## CuEr3S7Sn in P63
r2SCAN results
elastic constant C11: 119 GPa
elastic constant C12: 44.8 GPa
elastic constant C13: 48.9 GPa
elastic constant C33: 88.8 GPa
elastic constant C44: 31.3 GPa

## monoclinic Cr3Se4 in C2/m
r2SCAN results
frequency of the highest phonon mode: 280 1/cm
mean vibrational frequency: 169 1/cm
ΘD from the first moment of the phonon DOS: 324 K
max. phononic bandgap width: 0 1/cm
ZPE: 31.4 meV per atom
specific heat cv at 298 K: 0.348 kJ/(kg K)